Se substituting for S (site 1 of 2) in GaAlS3 [R32] (1 in 24) was studied in DFT (LDA), where its calculated widest band gap in the vicinity of the Fermi level equals 1.187 eV and its calculated HOMO-LUMO energy gap ΔEHL equals 1.187 eV.